Calculated properties

DFT-r2SCAN gives interstitial O at the asymmetric 35.4° grain boundary (1 -4 1)/(-11 -4 5) (Σ27) in fcc Cu (site ranked 65 of 91 from the most stable by a learned potential, 1.23 solute atoms per nm²) a minimum O–Cu separation of 1.93 Å, a Bader charge on the oxygen solute of -1.12 e and a Voronoi volume of the O solute of 8.9 Å^3.